Simulation summary

Crystal	Symmetry	Functional	Atomic volume [A^3/atom]
Ba4Ca8AlPb3	Cm, monoclinic	DFT (r2SCAN)	40.4
CsRb2Ag3Sb2	R-3m, rhombohedral	PET-MAD-S 1.6 (machine-learned potential)	34.9